Computed values

Formula & Symmetry & Case & Method & Remark & Result \\
\hline
hydroxylated m-HfO$_{2}$($\bar{1}$11) with terminal and bridging OH coverages of 2.3 and 2.3 nm⁻² & - & N atom (bonded to 3 C; one of 2 alike) of intact adsorbed 1,3-dimethylimidazol-2-ylidene, surface coverage 0.76 nm⁻² & HSE06 ΔSCF on r2SCAN+rVV10 geometries & not checked against measurements & core-level N 1s binding-energy shift (relative to N bonded to 3 C in gaseous IMe) 0.52 eV \\
polar o-phase (Pca21) Hf$_{0.5}$Zr$_{0.5}$O$_{2}$ (110) film with 8 layers of metal ions and vacuum on both sides & - & spontaneous polarization along c, Hf and Zr on alternating atomic planes, 2:1 F-for-O exchange, 3 O replaced per 37 Å² of each surface & PBEsol on r2SCAN+rVV10 geometries & not checked against measurements; it may have no barrier to the lower form; only metastable & surface energy per unit area (mean of both faces, relative to the crystal and free HF and H2O at 0 K) -0.88 J m⁻²; excess energy over the bulk monoclinic (P21/c) polymorph and free HF and H$_{2}$O molecules at 0 K -198.0 meV per cation; energy of the exchange reaction between the bare film and HF, evolving H$_{2}$O, per O replaced by 2 F (negative if exothermic) -1.895 eV; magnitude of the vacuum-level step across the film 0.00 eV \\
adlayer of atomic Ni on Ni-terminated δ-Ni2Si(100) (axes b < a < c) & - & slab area 1.05 × 10⁻¹⁴ cm² per cell & rev-vdW-DF2 & lies above a mixture of thinner and denser layers in rev-vdW-DF2; the program warned about an electronic state & work function Φ at 15.3 nm⁻² 4.96 eV; average net Bader charge on each adsorbate at 15.3 nm^-2 -0.11 e \\
bixbyite In$_{2}$O$_{3}$ & Ia$\bar{3}$, No. 206 & Ti substituting for In (Ti$_{In}$), 1 × 10²⁰ cm⁻³ defects in the +1 charge state on C2 indium sites, relaxation time approximation at 300 K, excluding phonon scattering by free carriers & PBEsol (partly with r2SCAN force constants) + T-matrix and Boltzmann transport & the same calculation in r2SCAN missed its lab check on dopants that give free carriers; the defect's scattering is probably a little low & 50% accumulation frequency of the lattice thermal conductivity 1.5 THz; Λ$_{ph}$ at 50% cumulative κ$_{ph}$ 130 nm \\
reaction COH* → OH* + C* on Mo/Si-terminated tetragonal MoSi2(110) & - & - & optB88-vdW//rev-vdW-DF2 & not checked against measurements & Δ$_{r}$E for separately adsorbed species -0.80 eV \\
homogeneous gas reaction SiH$_{3}$CH$_{3}$ + OH → SiH$_{3}$CH$_{2}$ + H$_{2}$O (abstraction route) & - & - & ωB97X-D3(BJ) & - & C–H bond distance (reacting bond, first reactant) 1.10 angstrom; MBO of the reacting C–H bond in reactant 1 0.94; C partial charge in the first reactant (Hirshfeld scheme) -0.23 e \\
non-crystalline InGaZnO$_{4}$ & - & In atom (bonded to 5 O; 3.18 Å from the defect) at interstitial H (charge +1; as a hydroxyl; nearest metals Ga at 2.5 Å, Zn at 2.6 Å, Zn at 2.7 Å, In at 2.7 Å and Zn at 3.1 Å) & LAK on r2SCAN geometries & such values missed their lab check, which had only other elements; a learned potential made the glass; the sign means little, as η is near 1 & ¹¹⁵In C_Q 255 MHz \\
a-InGaZnO (In:Ga:Zn = 1:3:2) & - & O atom (bonded to 1 In, 2 Ga and 1 Zn at 1.87 to 2.39 Å), defect-free, melt-quenched sample 7 & LAK on r2SCAN geometries & such values missed their lab check; a learned potential made the glass & ¹⁷O quadrupolar coupling constant C_Q 2.84 MHz \\
F at the coincidence-site interface formed by Mo(110) and 3C-SiC(111) with Si termination & - & one solute per 0.84 nm² of interface, lattice-matched at 6:5 surface cells with a 19.5° twist, mismatch strain of 2.3% and 0.2% taken up by SiC & RPBE & the same calculation in r2SCAN missed its lab check; an idealized interface, with no sites tried inside the SiC; includes a transfer of charge that parted faces wouldn't have & change in Griffith work of interfacial separation per solute atom (Rice-Wang, negative if embrittling), solute on the SiC fracture surface -4.22 eV \\
non-crystalline Ga-Zn oxide of metal composition Ga:Zn = 1:2 & - & O vacancy (charge +1; the missing O was bonded to 4 Zn; nearest metals Zn at 1.8 Å, Zn at 2.0 Å, Zn at 2.1 Å, Ga at 2.9 Å and Zn at 3.0 Å) & LAK on r2SCAN geometries & not checked against measurements; a learned potential made the glass; this form is never the stable one in HSE06 & second-moment width √M$_{2}$ of the full In, Ga and H ESR hyperfine envelope 1.0 mT; standard deviation of the full EPR spectrum due to In, Ga and H hyperfine splittings excluding the largest-contributing nucleus 0.7 mT; spin participation ratio (as a fraction of a cell of about 160 atoms) 0.076 \\
a-InGaZnO (In:Ga:Zn = 3:1:2) & - & O atom (bonded to 2 In and 2 Zn at 2.02 to 2.25 Å), defect-free, melt-quenched sample 6 & LAK on r2SCAN geometries & such values missed their lab check; a learned potential made the glass & ¹⁷O quadrupolar coupling constant C_Q -2.73 MHz \\
homogeneous gas reaction ZrF$_{4}$ + CH$_{3}$ → ZrF$_{3}$ + CH$_{3}$F (abstraction route) & - & - & ωB97X-D3(BJ) & - & entropy of reaction at 298 K and 1 bar 18.3 J/(mol K); zero-point vibrational energy contribution to the heat of reaction 18.2 kJ mol⁻¹ \\
gas-phase reaction TaF5(CO) → TaF5 + CO & - & - & ωB97M-V//PBE0-D3(BJ) & not checked against measurements & reaction enthalpy for bond cleavage at 298 K 35.2 kJ mol⁻¹; Gibbs free energy of reaction at 298 K and 1 bar -6 kJ mol⁻¹; Gibbs free energy of reaction at 500 K and 1 bar -35 kJ mol⁻¹; Gibbs free energy of reaction at 700 K and 1 bar -63 kJ mol⁻¹ \\
a-InGaZnO (In:Ga:Zn = 1:1:4) & - & O atom (of those within 4 Å) whose 1s level changes most at an O vacancy holding one H (charge +1) & LAK on r2SCAN geometries & such values missed their lab check; a learned potential made the glass; some sites include a lasting rearrangement of the glass & size of the quadrupole coupling C_Q of ¹⁷O (mean over the 3 sites where it's bonded to 4 Zn) 1.62 MHz \\
non-crystalline RuO$_{2}$ skin on Ru(0001) carrying 3.8 OH groups per nm² (native oxide of ruthenium, modelled) & - & reaction BuSH → SBu* + H* (by S-H scission; BuSH = butanethiol), lateral cell area 1.57 nm², under 10 Pa of gas & transition-state theory on r2SCAN+rVV10 & this method missed its lab check on sticking probabilities; one patch of a glass that a learned potential made & log10 of the pre-exponential factor for the reaction from the adsorbed state in s⁻¹ at 250 °C 13.1; log10(k/s⁻¹) from the adsorbed state at 250 °C 10.9 \\
methylated amorphous SiO$_{2}$ with 2.8 Si-CH$_{3}$/nm² and 1.4 OH/nm² (model of SiOCH) & - & tricarbonyl(trimethylenemethane)ruthenium adsorbed on a full inhibitor layer of bis(dimethylamino)dimethylsilane (bound by SiMe2(NMe2)2 + H* → SiC4H12N* + C2H7N; 0.7 per nm²), 1.45 nm² of surface per supercell & r2SCAN+rVV10 & one patch of a glass that a learned potential made; the slab may have a lower form & d$_{min}$(H_molecule–Si_surface) 2.91 angstrom; Δz of the precursor's Ru from the undisturbed layer's top heavy atom, positive above it -0.1 angstrom; net QTAIM (Bader) charge of the adsorbed species -0.01 e \\